crystal	system	theory	remark	axial ⁹¹Zr hyperfine coupling b (A∥ = a + 2b) [MHz]
monoclinic O₂Zr	substitutional Ge impurity at the Zr site neighboring a substitutional Ge impurity at the Zr site, charge +1, spin 1/2, about Ci symmetry, nucleus: Zr with 7 O at 2.04 to 2.29 Å, 4.81 Å from the atom with the most spin, mean of 2 alike	PBEsol on HSE06 geometries	the isotropic part lacks core polarization	-0.04